Ti3W3Ru7 (space group R3m); PET-OMat-S (machine-learned potential); lowest optical phonon at the zone centre (negative if imaginary) -83.14 cm⁻¹